Relaxed structures from a DFT study of Bi on Ge's site next to S on Ge's site in Ge (Fd-3m); at the measured lattice

They can include metastable forms, forms that only their symmetry keeps from distorting, and reference structures, such as a clean host or a free molecule. Many lattices were held, and may come from another functional. Learned potentials proposed many of the starting structures, and made any amorphous part.

A supercell with the defect (1 Bi, 62 Ge and 1 S atoms, charge -1), relaxed in r2SCAN:
64
Lattice="-11.3141 0.0001 0 -0.0001 11.3155 0 0 0 -11.3156" pbc="T T T"
Bi -1.694 9.435 -11.034
Ge -4.971 0.683 -10.555
Ge -7.68 3.598 -10.594
Ge -2.12 3.569 -10.61
Ge -10.553 6.324 -10.591
Ge -4.927 6.395 -10.603
Ge -7.798 9.156 -10.634
Ge -10.525 0.956 -10.531
Ge -6.372 2.123 -9.173
Ge -9.164 4.918 -9.175
Ge -3.541 4.964 -9.188
Ge -0.653 7.733 -9.192
Ge -6.364 7.791 -9.191
Ge -9.235 10.577 -9.228
Ge -3.523 10.568 -9.207
Ge -0.769 2.162 -9.134
Ge -7.807 0.682 -7.787
Ge -2.175 0.682 -7.761
Ge -10.597 3.513 -7.756
Ge -4.958 3.537 -7.772
Ge -7.779 6.371 -7.775
Ge -2.128 6.394 -7.802
Ge -10.623 9.175 -7.76
Ge -4.958 9.207 -7.769
Ge -3.555 2.122 -6.359
Ge -6.37 4.953 -6.36
Ge -0.684 4.991 -6.427
Ge -9.175 7.798 -6.353
Ge -3.537 7.791 -6.362
Ge -0.725 10.609 -6.355
Ge -9.211 2.075 -6.34
Ge -6.386 10.593 -6.343
Ge -7.772 3.501 -4.958
Ge -2.137 3.598 -5.049
Ge -10.593 6.344 -4.987
Ge -4.957 6.372 -4.951
Ge -10.623 0.667 -4.901
Ge -4.942 0.683 -4.923
Ge -7.834 9.228 -4.896
Ge -2.095 9.156 -4.929
Ge -0.704 2.249 -3.647
Ge -3.556 4.918 -3.566
Ge -9.164 4.958 -3.565
Ge -0.658 7.73 -3.551
Ge -6.376 7.798 -3.553
Ge -6.388 2.075 -3.518
Ge -3.503 10.578 -3.494
Ge -9.327 10.498 -3.402
Ge -2.202 0.957 -2.204
Ge -2.14 6.323 -2.178
Ge -7.827 0.666 -2.108
Ge -4.974 3.513 -2.132
Ge -10.587 3.573 -2.143
Ge -7.741 6.342 -2.135
Ge -4.969 9.175 -2.105
Ge -10.816 9.124 -1.91
S -0.214 0.47 -1.202
Ge -9.175 7.729 -0.755
Ge -3.535 7.733 -0.761
Ge -9.081 2.249 -0.712
Ge -6.301 4.992 -0.73
Ge -0.695 4.97 -0.72
Ge -6.374 10.609 -0.689
Ge -3.597 2.163 -0.644

A supercell with the defect (1 Bi, 62 Ge and 1 S atoms, charge -1), relaxed in HSE06:
64
Lattice="-11.3141 0.0001 0 -0.0001 11.3155 0 0 0 -11.3156" pbc="T T T"
Bi -1.696 9.448 -11.033
Ge -7.681 3.602 -10.596
Ge -2.125 3.57 -10.605
Ge -10.554 6.324 -10.597
Ge -4.924 6.401 -10.604
Ge -7.798 9.156 -10.638
Ge -4.971 0.679 -10.549
Ge -10.536 0.957 -10.537
Ge -6.372 2.126 -9.176
Ge -9.169 4.919 -9.178
Ge -3.543 4.968 -9.187
Ge -0.655 7.74 -9.204
Ge -6.368 7.789 -9.192
Ge -9.235 10.583 -9.236
Ge -3.528 10.558 -9.203
Ge -0.779 2.159 -9.132
Ge -7.806 0.686 -7.789
Ge -2.181 0.678 -7.76
Ge -10.599 3.51 -7.76
Ge -4.957 3.536 -7.772
Ge -7.781 6.367 -7.775
Ge -2.127 6.4 -7.805
Ge -10.621 9.179 -7.768
Ge -4.964 9.2 -7.765
Ge -3.552 2.125 -6.359
Ge -6.371 4.949 -6.359
Ge -0.686 4.992 -6.434
Ge -9.175 7.798 -6.358
Ge -3.537 7.789 -6.359
Ge -0.722 10.609 -6.359
Ge -9.211 2.075 -6.339
Ge -6.389 10.593 -6.341
Ge -7.776 3.503 -4.953
Ge -2.134 3.601 -5.047
Ge -10.593 6.342 -4.993
Ge -10.622 0.665 -4.898
Ge -4.94 0.686 -4.924
Ge -4.956 6.367 -4.949
Ge -7.839 9.226 -4.889
Ge -2.092 9.156 -4.929
Ge -0.705 2.249 -3.646
Ge -3.553 4.919 -3.561
Ge -9.168 4.958 -3.561
Ge -0.654 7.724 -3.555
Ge -6.371 7.798 -3.552
Ge -6.389 2.075 -3.518
Ge -3.495 10.583 -3.494
Ge -9.336 10.495 -3.393
Ge -2.196 0.957 -2.193
Ge -2.134 6.324 -2.176
Ge -7.83 0.664 -2.108
Ge -4.969 3.51 -2.13
Ge -10.591 3.568 -2.138
Ge -7.735 6.34 -2.135
Ge -4.961 9.179 -2.108
Ge -10.823 9.118 -1.903
S -0.196 0.482 -1.22
Ge -9.172 7.723 -0.759
Ge -3.525 7.741 -0.76
Ge -9.082 2.249 -0.711
Ge -6.294 4.992 -0.728
Ge -0.698 4.965 -0.717
Ge -6.371 10.609 -0.693
Ge -3.599 2.16 -0.634

A supercell with the defect (1 Bi, 62 Ge and 1 S atoms, charge -1), relaxed in PBEsol:
64
Lattice="-11.3141 0.0001 0 -0.0001 11.3155 0 0 0 -11.3156" pbc="T T T"
Bi -1.695 9.46 -11.032
Ge -7.68 3.605 -10.604
Ge -2.115 3.567 -10.615
Ge -10.557 6.334 -10.584
Ge -4.924 6.392 -10.601
Ge -7.784 9.158 -10.629
Ge -4.972 0.684 -10.548
Ge -10.523 0.925 -10.539
Ge -6.374 2.132 -9.174
Ge -9.17 4.913 -9.178
Ge -3.539 4.956 -9.191
Ge -0.659 7.746 -9.19
Ge -6.364 7.779 -9.19
Ge -9.224 10.574 -9.224
Ge -3.529 10.565 -9.203
Ge -0.773 2.146 -9.147
Ge -7.803 0.685 -7.787
Ge -2.182 0.683 -7.76
Ge -10.6 3.499 -7.762
Ge -4.96 3.542 -7.769
Ge -7.788 6.366 -7.775
Ge -2.129 6.391 -7.805
Ge -10.624 9.183 -7.757
Ge -4.962 9.189 -7.765
Ge -3.553 2.132 -6.357
Ge -6.375 4.957 -6.356
Ge -0.676 4.999 -6.435
Ge -9.177 7.799 -6.353
Ge -3.537 7.779 -6.362
Ge -0.722 10.623 -6.355
Ge -9.209 2.073 -6.341
Ge -6.38 10.596 -6.349
Ge -7.775 3.5 -4.954
Ge -2.127 3.604 -5.048
Ge -10.593 6.35 -4.976
Ge -10.618 0.669 -4.892
Ge -4.942 0.687 -4.928
Ge -4.956 6.366 -4.942
Ge -7.833 9.226 -4.896
Ge -2.1 9.159 -4.943
Ge -0.706 2.249 -3.638
Ge -3.554 4.914 -3.56
Ge -9.171 4.953 -3.558
Ge -6.376 7.799 -3.55
Ge -6.387 2.074 -3.52
Ge -0.669 7.75 -3.548
Ge -3.508 10.575 -3.506
Ge -9.329 10.491 -3.401
Ge -2.196 0.927 -2.207
Ge -2.147 6.334 -2.174
Ge -7.837 0.669 -2.113
Ge -4.967 3.5 -2.129
Ge -10.601 3.574 -2.128
Ge -7.753 6.347 -2.136
Ge -4.973 9.183 -2.104
Ge -10.838 9.149 -1.887
S -0.152 0.412 -1.266
Ge -3.537 7.747 -0.755
Ge -9.089 2.249 -0.71
Ge -6.293 5 -0.739
Ge -0.699 4.987 -0.716
Ge -9.177 7.747 -0.743
Ge -6.375 10.623 -0.693
Ge -3.584 2.148 -0.64

A supercell with the defect (1 Bi, 62 Ge and 1 S atoms, charge -1), relaxed in RPBE:
64
Lattice="-11.3141 0.0001 0 -0.0001 11.3155 0 0 0 -11.3156" pbc="T T T"
Bi -1.668 9.502 -11.059
Ge -7.667 3.618 -10.599
Ge -2.118 3.563 -10.612
Ge -10.556 6.331 -10.589
Ge -4.91 6.407 -10.6
Ge -7.791 9.149 -10.639
Ge -4.974 0.667 -10.534
Ge -10.518 0.947 -10.527
Ge -6.375 2.128 -9.173
Ge -9.175 4.91 -9.174
Ge -3.54 4.956 -9.19
Ge -6.369 7.779 -9.189
Ge -0.667 7.761 -9.214
Ge -3.526 10.532 -9.205
Ge -9.229 10.568 -9.234
Ge -0.787 2.142 -9.131
Ge -7.808 0.681 -7.793
Ge -2.195 0.666 -7.758
Ge -10.603 3.495 -7.758
Ge -4.96 3.538 -7.77
Ge -7.787 6.362 -7.775
Ge -2.131 6.406 -7.818
Ge -10.627 9.18 -7.763
Ge -4.972 9.189 -7.756
Ge -3.555 2.128 -6.356
Ge -6.374 4.951 -6.356
Ge -0.676 5.01 -6.446
Ge -9.172 7.804 -6.358
Ge -3.538 7.78 -6.358
Ge -0.723 10.616 -6.355
Ge -9.213 2.063 -6.337
Ge -6.388 10.599 -6.341
Ge -2.132 3.617 -5.062
Ge -7.772 3.492 -4.957
Ge -10.584 6.348 -4.987
Ge -10.622 0.661 -4.888
Ge -4.937 0.682 -4.923
Ge -4.956 6.363 -4.942
Ge -2.09 9.149 -4.936
Ge -7.841 9.234 -4.887
Ge -0.707 2.261 -3.654
Ge -3.557 4.91 -3.555
Ge -9.165 4.95 -3.564
Ge -6.371 7.804 -3.555
Ge -6.391 2.064 -3.517
Ge -0.653 7.734 -3.548
Ge -3.498 10.569 -3.501
Ge -9.347 10.482 -3.382
Ge -2.207 0.948 -2.212
Ge -2.142 6.33 -2.175
Ge -7.84 0.661 -2.109
Ge -4.971 3.495 -2.126
Ge -10.596 3.573 -2.133
Ge -7.742 6.346 -2.145
Ge -4.966 9.181 -2.101
Ge -10.85 9.139 -1.875
S -0.166 0.485 -1.252
Ge -9.178 7.732 -0.76
Ge -9.073 2.261 -0.709
Ge -6.282 5.011 -0.739
Ge -0.699 4.977 -0.715
Ge -3.512 7.762 -0.748
Ge -6.374 10.616 -0.691
Ge -3.6 2.143 -0.627
